First-principles data

When ordered K0.25Li0.75BO2 (R-3, rhombohedral) (T/K = 600) is calculated with DFT-r2SCAN, the phonon thermal conductivity along the a axis is 1.6 W/mK, the κ_L along b is 1.6 W/mK and the lattice thermal conductivity κ_l in the c direction is 1.4 W/mK.
When Y2TeSe2 (Immm, orthorhombic) (T/K = 300) is calculated with r2SCAN+rVV10, the lattice thermal conductivity is 5.0 W/mK, the phonon thermal conductivity of the isotopically pure crystal is 5.0 W/mK, the lattice thermal conductivity including grain-boundary scattering (100 nm grains) is 3.3 W/mK, the lattice thermal diffusivity is 3.9 mm²/s, the ρc_v is 1.26 MJ/(m³ K) and the heat-capacity-weighted anharmonic linewidth (% of frequency) is 2.5.
When SnHfMnO6 (P42nm, tetragonal) (T/K = 300) is calculated with r2SCAN+U, the phonon thermal conductivity along the a axis is 16 W/mK, the κ_L along b is 16 W/mK and the lattice thermal conductivity κ_l in the c direction is 14 W/mK.
When FeYBa2O5 (P21/c, monoclinic) (T/K = 300) is calculated with r2SCAN+U, the phonon thermal conductivity along the a axis is 1.9 W/mK, the κ_L along b is 2.1 W/mK and the lattice thermal conductivity κ_l in the c direction is 1.8 W/mK.
We ran r2SCAN+U+rVV10 on Mo2Cs3Br9 (P63/mmc, hexagonal) (T/K = 300) and found that its lattice thermal conductivity is 0.42 W/mK, its phonon thermal conductivity of the isotopically pure crystal is 0.43 W/mK, its lattice thermal conductivity including grain-boundary scattering (100 nm grains) is 0.37 W/mK, its lattice thermal diffusivity is 0.35 mm²/s, its ρc_v is 1.20 MJ/(m³ K) and its heat-capacity-weighted anharmonic linewidth (% of frequency) is 4.5.
When yttrium disilicide (YSi2) (P6/mmm, hexagonal) (T/K = 300) is calculated with DFT-r2SCAN (remark: metallic, and in good metals electrons carry most of the heat; the lattice part leaves out scattering by electrons, so may be too high), the lattice thermal conductivity is 3.1 W/mK, the phonon thermal conductivity of the isotopically pure crystal is 3.1 W/mK, the lattice thermal conductivity including grain-boundary scattering (100 nm grains) is 2.8 W/mK, the lattice thermal diffusivity is 1.6 mm²/s, the ρc_v is 1.96 MJ/(m³ K) and the heat-capacity-weighted anharmonic linewidth (% of frequency) is 5.3.
We ran r2SCAN+rVV10 on ordered Mg0.5Zn0.5Se (Cm, monoclinic) (T/K = 300) and found that its lattice thermal conductivity is 12 W/mK, its phonon thermal conductivity of the isotopically pure crystal is 13 W/mK, its lattice thermal conductivity including grain-boundary scattering (100 nm grains) is 6.0 W/mK, its lattice thermal diffusivity is 7.8 mm²/s, its ρc_v is 1.60 MJ/(m³ K) and its heat-capacity-weighted anharmonic linewidth (% of frequency) is 0.83.
When zirconium(IV) molybdate (ZrMo2O8) (C2/m, monoclinic) (T/K = 300) is calculated with r2SCAN+rVV10, the lattice thermal conductivity is 2.1 W/mK, the phonon thermal conductivity of the isotopically pure crystal is 2.1 W/mK, the lattice thermal conductivity including grain-boundary scattering (100 nm grains) is 1.9 W/mK, the lattice thermal diffusivity is 0.99 mm²/s, the ρc_v is 2.16 MJ/(m³ K) and the heat-capacity-weighted anharmonic linewidth (% of frequency) is 5.0.